DFT results

Crystal	Symmetry	Case	Theory	Remark	Result	measured
Ta3RuN4	P-6m2	-	SCAN	doubtful: it includes the strain energy of another functional's geometry	E$_{form}$ -0.70 eV/atom	-
Zr4In2CO	P-3m1	-	HSE06 hybrid DFT	-	electronic DOS in a window of about ±0.2 eV centered on the Fermi energy 0.397 states/eV per atom	-
trigonal CV$_2$	#164	+2% uniaxial strain along [0001]	PET-OMat-S (machine-learned potential)	without LO-TO splitting	ω$_{max}$(Γ) 660 cm⁻¹	-
tetragonal CuTi$_5$	#123	-	MACE-MPA-0 (machine-learned potential)	-	mean atomic volume 16.4 A^3/atom	-
rhombohedral AlScBi$_2$O$_6$	#146	-	r2SCAN meta-GGA	-	K$_0$ 116 GPa	-
cubic TiMnF$_6$	#225	+2% uniaxial strain along [111], other dimensions held	r2SCAN meta-GGA	-	highest spin magnetic moment among all atomic sites 4.428 μB; elastic strain energy 1.932 meV atom⁻¹; longitudinal stress in uniaxial tension (+) or compression (−) 1.973 GPa	-
tetragonal YMg$_6$Ca	#123	-	PET-MAD-S 1.6 (machine-learned potential)	-	E$_{form}$ -0.05 eV/atom	-
rhombohedral HfMgSe$_3$	#148	-	DFT (PBEsol)	-	elastic stiffness c13 44.36 GPa; elastic stiffness c33 103.5 GPa; elastic stiffness c44 28.47 GPa; ν (Hill average) 0.305; polycrystalline P-wave velocity 4.066 km/s; transverse elastic wave velocity in the polycrystal 2.153 km/s	-
Sc2SiGeSe6	R3	-	DFT-LDA	-	E$_{form}$ -1.03 eV/atom	-
orthorhombic SnGa$_2$Sr$_3$Ge	#44	-	BLYP	-	mean atomic volume 31.3 A^3/atom	-
hexagonal Pd$_2$Si	-	-	r2SCAN meta-GGA	-	phonon-limited basal-plane resistivity at 300 K 24.50 uOhm cm; c-axis electron-phonon resistivity at 300 K 17.92 uOhm cm; electron-phonon coupling constant λ 0.357; mean free path of electrons at 300 K 9.107 nm	resistivity = 18.91 μΩ cm (single crystal, in the basal plane, 293 K), resistivity = 13.73 μΩ cm (single crystal, along c, 293 K)
rhombohedral SnPbTe$_2$	#160	-1.2% uniaxial strain along [1-100]	CHGNet 0.3.0 (machine-learned potential)	-	mean atomic volume 34.3 A^3/atom	-
TiNbSi	P4/nmm	-	HSE06 hybrid DFT	doubtful: the cell is unstable against strain in DFT	elastic stiffness c11 177.0 GPa; elastic stiffness c12 210.7 GPa; elastic stiffness c13 86.52 GPa; elastic stiffness c33 368.4 GPa; elastic stiffness c44 81.60 GPa	-
K3NbO4	Imm2	-	r2SCAN meta-GGA	-	crystallographic density D$_x$ 2.525 g/cc; average nearest-neighbor distance 2.099 Å; lattice parameter a 6.308 Å; b 8.489 Å; lattice constant c 6.736 Å; average first-shell bond length around the K site 2.660 Å	-
BaZnGa2Al	I-4m2	-	HSE06 hybrid DFT	-	mean atomic volume 22.4 A^3/atom	-
rhombohedral ThLiNSe	#166	+2.25% shear strain between [11-20] and [1-100]	DFT (PBEsol)	without LO-TO splitting	ω$_{max}$(Γ) 557 cm⁻¹	-